When the (023) face of InV2O5 (indium vanadium oxide) (Cmcm, #63) is calculated with DFT (r2SCAN), the work function Φ is 4.29 eV.
When TiNbMnFe intermetallic (F-43m, #216) is calculated with DFT (r2SCAN), the volume per atom is 13.5 Å3/atom.
We ran DFT (r2SCAN) on the (0001) face of HfSi2P4 (R-3m, #166) and found that its work function Φ is 5.23 eV.
When the (001) face of Zr2TiMoSi2 (zirconium titanium molybdenum silicide) (P-4m2, #115) is calculated with DFT (r2SCAN), the work function Φ is 2.82 eV.
When Zn3Si2P2Se4 (I-42d, #122) is calculated with the study of doping limits (r²SCAN, against HSE06's band edges), the p-type doping limit above the VBM is 0.52 eV, the E_C − E_F at the n-type doping limit is 0.77 eV and the min(n-type doping limit below CBM, p-type doping limit above VBM) is 0.52 eV.
We ran r²SCAN+rVV10 on K3Y3AgMg3CdAlSe5S7 (P1) and found that its volume per atom is 25.4 Å3/atom.
We ran hybrid DFT (HSE06) on ZnInO(PO4) (Pnnm, #58) and found that its computed minimum direct energy gap is 4.23 eV.
When Cs3LiCu2MgTe4 (C2/m) is calculated with r²SCAN+rVV10, the density is 5.07 g cm⁻³, the energy above the lowest-energy combination of other phases is 90 meV atom⁻¹ and the cohesive energy E_c is 3.08 eV/atom.
When Mg2TlSn2As5 (magnesium thallium tin arsenide) (C222, #21) is calculated with r²SCAN+rVV10, the volume per atom is 27.8 Å3/atom.
We ran DFT (r2SCAN) on the (011) face of Hf2Sn intermetallic (Pnma, #62) and found that its work function Φ is 4.14 eV.
When WS2 (tungsten sulfide) (P-62c, #190) is calculated with hybrid DFT (HSE06), the computed minimum direct energy gap is 2.01 eV. In the lab, WS2 (P63/mmc) shows a smallest direct gap of 2.0 eV (300 K, A exciton transition energy, exciton binding not added).
When NbTeSeI2 (P1) is calculated with r²SCAN+D4, the volume per atom is 32.7 Å3/atom.
When Pd4AuIn (C2/m) is calculated with DFT (r2SCAN), the magnetic moment per atom is 0.00 μB per atom.
We ran r²SCAN0 on Ba7Ca16BeBr48 (barium calcium beryllium bromide) (Cm, #8) and found that its volume per atom is 36.6 Å3/atom.
We ran r²SCAN+rVV10 on CoHf2Te2 (cobalt hafnium telluride) (C2/m, #12) and found that its modulus of rigidity (G) is 12 GPa and its E is 33 GPa.
When Ag2HgSnS4 (silver mercury tin sulfide) (I-4, #82) is calculated with r²SCAN+rVV10, the density is 5.65 g cm⁻³, the energy above the lowest-energy combination of other phases is 16 meV atom⁻¹ and the cohesive energy E_c is 3.15 eV/atom. As measured, Ag2HgSnS4 (orthorhombic) has a density of 5.774 g/cm³ (calculated from lattice parameters, X-ray).
When ordered Ge0.25Si0.75O2 (Cc, #9) is calculated with hybrid DFT (HSE06), the computed electronic band gap is 6.75 eV.
When Nb7Sb (I4/mmm) is calculated with DFT (r2SCAN), the modulus of rigidity (G) is 46 GPa and the E is 126 GPa.
We ran a hydrogen-like model (on r²SCAN+rVV10's band mass) on interstitial H in Al2SbAs (Pmm2) (remark: a hydrogen-like estimate) and found that its acceptor ionization energy ΔE_A from the valence band edge is 0.03 eV and its min(E_T − E_V, E_C − E_T) for the deepest defect level is 0.03 eV.
When CaLuYO4 (calcium lutetium yttrium oxide) (Pnma, #62) is calculated with DFT (r2SCAN), the bulk modulus B is 140 GPa.
When TlCaF5·H2O (Cm) is calculated with r²SCAN+rVV10, the magnetic moment per atom is 0.00 μB per atom.
When Li on Mg's site in PbMgCl6 (P-31c) is calculated with the study of a defect (r²SCAN+rVV10, against HSE06's band edges, with one trapped carrier's self-interaction removed), the dopant formation energy ΔE_f at E_F = E_VBM + E_g/2 is 0.65 eV.
When the (101) face of Sc2GeO5 (Pnma, #62) is calculated with DFT (r2SCAN), the ionization potential is 6.73 eV.
We ran DFT (r2SCAN) on Y3W2SbO12 (Pc, #7) and found that its clamped-ion permittivity ε_∞ computed with the r2SCAN functional is 5.08.
We ran r²SCAN+rVV10 on KSc32As28Te8 (P-6m2) and found that its density is 4.75 g cm⁻³, its energy above the lowest-energy combination of other phases is 43 meV atom⁻¹, its cohesive energy E_c is 5.01 eV/atom and its N(E_F) is 0.15 per eV per atom.
When Sc4TcPt11 intermetallic (I4/mmm, #139) is calculated with DFT (r2SCAN), the heat of formation is -1.01 eV/atom.
When BiZnO2Cl (P4mm) is calculated with r²SCAN+D4, the bulk modulus B is 71 GPa.
When BiInWO6 (bismuth indium tungsten oxide) (Pca2_1, #29) is calculated with r²SCAN+rVV10, the magnetic moment per atom is 0.00 μB per atom.
We ran DFT (r2SCAN) on Y5Ni10Al2 intermetallic (Imm2, #44) and found that its computed electronic band gap is 0.00 eV.
When the (10-1) face of Ba2Pd3PtTl2In2 (C2, #5) is calculated with RPBE (remark: on (10−1), C next to Pt, O to Ba, In and Pd), the RPBE dissociative adsorption energy of CO2 (adjacent fragments) is 0.16 eV.
When Li2PoO4 (P4_122, #91) is calculated with DFT (r2SCAN), the volume per atom is 11.7 Å3/atom.
We ran hybrid DFT (HSE06) on V2W10O33 (vanadium tungsten oxide) (P-1, #2) and found that its heat of formation is -2.15 eV/atom.